Formula  Symmetry  Functional  C33 [GPa]  C44 [GPa]  Poisson's ratio (Voigt–Reuss–Hill average)  Aggregate compressional wave velocity VP [km/s]  Polycrystalline shear wave velocity [km/s]  Debye temperature ΘD from the average sound velocity [K]
tetragonal CoNiP  #129  r²SCAN  469.9  91.78  0.314  6.827  3.553  537.9